Computed values

At the DD-PBE0 on HSE06 geometries level, the tin-vacancy pair (Sn_In–V_In) in indium gallium zinc oxide [#10] (Ga and Zn ordered in rows, charge -1, spin 1/2, on the In site with 6 O at a mean 2.19 Å and the In site with 6 O at a mean 2.19 Å, about C1 symmetry, nucleus: In with 6 O at 2.13 to 2.22 Å, 5.06 Å from the atom with the most spin) (remark: the isotropic part lacks core polarization) shows an indium-115 isotropic HFC constant of -5.91 MHz and a b(¹¹⁵In) (A∥ = a + 2b) of 0.26 MHz.

According to DD-PBE0 on HSE06 geometries, N on O's site next to N on O's site in bixbyite In2O3 [Ia-3] (charge +3, spin 1/2, about C1 symmetry, nucleus: In with 5 O at 2.09 to 2.20 Å and 1 N at 2.45 Å, 2.45 Å from the atom with the most spin) (remark: the isotropic part lacks core polarization) has an indium-115 isotropic HFC constant of 84.2 MHz and a b(¹¹⁵In) (A∥ = a + 2b) of 17.1 MHz.